Computed values

| compound | system | functional | remark | static dielectric constant perpendicular to c at fixed strain | static dielectric constant parallel to c at constant strain, ε_∥^S |
|---|---|---|---|---|---|
| wurtzite-structure Al0.75Sc0.25N with 8.33% of its cation sites occupied by B | film orientation (0001), +2% biaxial strain, Al32Sc12B4N48 simulation cell, one quasi-random structure | LDA | not checked against measurements | 10.37 | 14.40 |